harmonic transition-state theory on RPBE//rev-vdW-DF2 run on SiBr3CH3(ads) → SiBr3(ads) + CH3(ads) on W(110) (remark: the path may rise further; only an estimate, as no saddle converged; further bonds break past the saddle) finished: log10 of the reverse rate coefficient in s⁻¹ per surface site at 300 °C, for unit coverages of the reacting species = -0.7, log10 of the reaction probability per incident gas molecule at 300 °C = -7.6
harmonic transition-state theory on RPBE//rev-vdW-DF2 run on SiH2F2* dissociation into SiHF2* and H* on the Si-terminated C49-TiSi2(021) surface (a < c < b) finished: log10 of the reverse rate coefficient in s⁻¹ per surface site at 300 °C, for unit coverages of the reacting species = 5.1, log10 of the reaction probability per incident gas molecule at 300 °C = -7.7
harmonic transition-state theory on rev-vdW-DF2 run on reaction [CH3][N]1[Si]2[N]([CH3])[C]12[CH3]* → cyclo[C(CH3)(NCH3)N(CH3)Si]* on Ru(10-11) (remark: this method missed its lab check on barriers; a pose with a barely broken bond is lower; further bonds break past the saddle) finished: lg(k_rev/s⁻¹) at 300 °C = 9.3
harmonic transition-state theory on optB88-vdW//rev-vdW-DF2 run on SiHCl(ads) → SiH(ads) + Cl(ads) on the Mo(111) surface (remark: the same calculation in rev-vdW-DF2 missed its lab check on barriers; no saddle, as the path falls straight to the products; a reactant or product has no intact minimum) finished: log10 of the reverse rate coefficient in s⁻¹ per surface site at 300 °C, for unit coverages of the reacting species = -1.3
harmonic transition-state theory on r2SCAN+rVV10//rev-vdW-DF2 run on SiBrN(CH3)2* dissociation to N(CH3)2* + SiBr* on Si-terminated MoSi2(112) (tetragonal phase) (remark: the same calculation in rev-vdW-DF2 missed its lab check on barriers; the surface itself rearranges) finished: log10 of the reverse rate coefficient in s⁻¹ per surface site at 300 °C, for unit coverages of the reacting species = 10.6
harmonic transition-state theory on optB88-vdW//rev-vdW-DF2 run on ligand dissociation step (cyclo[C(CH2)CHCHCHCH])Rh(CHD)(ad) → cyclo[C(CH2)CHCHCHCH](ad) + Rh(CHD)(ad) on the (211) facet of Rh, chd: 1,3-cyclohexadiene (remark: the same calculation in rev-vdW-DF2 missed its lab check on barriers; no saddle, as the path falls straight to the products) finished: log10 of the reverse rate coefficient in s⁻¹ per surface site at 300 °C, for unit coverages of the reacting species = 5.0
harmonic transition-state theory on rev-vdW-DF2 run on the reaction Al(acac)(CH3)* → Al(acac)* + CH3* on Al/Co-terminated CoAl(110), acac: acetylacetonate (remark: this method missed its lab check on barriers) finished: log10 of the reverse rate coefficient in s⁻¹ per surface site at 300 °C, for unit coverages of the reacting species = 8.9
harmonic transition-state theory on RPBE//rev-vdW-DF2 run on the reaction Mo(HCl)(NH2)Cl* → Mo(NH2)Cl* + HCl* on Mo/N-terminated β-Mo2N(001) (remark: the program warned about an electronic state; only an estimate, as no saddle converged) finished: log10 of the reverse rate coefficient in s⁻¹ per surface site at 300 °C, for unit coverages of the reacting species = 12.2
harmonic transition-state theory on RPBE//rev-vdW-DF2 run on reaction Al(CH3CH(CH2)CH3)2(CH3)* → Al(CH3CH(CH2)CH3)2* + CH3* on Al-terminated γ-TiAl(110) finished: log10 of the reverse rate coefficient in s⁻¹ per surface site at 300 °C, for unit coverages of the reacting species = 8.2, log10 of the reaction probability per incident gas molecule at 300 °C = -9.9
harmonic transition-state theory on rev-vdW-DF2 run on the reaction NbH(Cp)* → NbH* + (Cp)* on Si-terminated NbSi2(10-12) (remark: this method missed its lab check on barriers; the surface itself rearranges; no saddle, and the path may rise further) finished: log10 of the reverse rate coefficient in s⁻¹ per surface site at 300 °C, for unit coverages of the reacting species = 8.6
harmonic transition-state theory on optB88-vdW//rev-vdW-DF2 run on AlF2I* → AlFI* + F* on Al/Ir-terminated IrAl(110) (remark: the same calculation in rev-vdW-DF2 missed its lab check on barriers) finished: log10 of the reverse rate coefficient in s⁻¹ per surface site at 300 °C, for unit coverages of the reacting species = 10.9, log10 of the reaction probability per incident gas molecule at 300 °C = 0.0
harmonic transition-state theory on rev-vdW-DF2 run on surface reaction AlH3I* + Cu* → AlH2I* + CuH* on the Al-terminated (001) surface of θ-CuAl2 (remark: this method missed its lab check on barriers) finished: log10 of the reverse rate coefficient in s⁻¹ per surface site at 300 °C, for unit coverages of the reacting species = 11.4
harmonic transition-state theory on rev-vdW-DF2 run on the reaction CH3O* → CH3* + O* on Si/Ti-terminated Ti5Si3(0001) (remark: this method missed its lab check on barriers; the program warned about an electronic state; an adsorbed atom has sunk below the surface) finished: log10 of the reverse rate coefficient in s⁻¹ per surface site at 300 °C, for unit coverages of the reacting species = -18.2
harmonic transition-state theory on rev-vdW-DF2 run on F–H bond scission in adsorbed HF on Ir(211) with a F precoverage of 14.6 × 10^14 cm⁻², simulation cell of 1.09 nm² in the surface plane (remark: this method missed its lab check on clean surfaces' barriers; the layer rearranges into a higher form than its reference, and a lower one may exist; the layer has a lower arrangement that the search missed; only an estimate, as no saddle converged) finished: log10 of the reverse rate coefficient in s⁻¹ per surface site at 300 °C, for unit coverages of the reacting species = 8.9
harmonic transition-state theory on optB88-vdW//rev-vdW-DF2 run on the reaction Al(CH3)3Cl* → Al(CH3)2Cl* + CH3* on Al-terminated Al3Ti(110) (remark: the same calculation in rev-vdW-DF2 missed its lab check on barriers; an adsorbate has partly split) finished: log10 of the reverse rate coefficient in s⁻¹ per surface site at 300 °C, for unit coverages of the reacting species = 6.2